When SrCd4La (F-43m) is calculated with PET-MAD-S 1.6 (machine-learned potential), the volume is 26.3 Å³/atom. We ran PET-OMat-S (machine-learned potential) on MoCrSb4 (P2/m) ((001) in-plane biaxial strain of -1.5%) and found that its energy relative to the unstrained cell is 4.346 meV/atom and its mean in-plane stress, positive in tension is -2.052 GPa.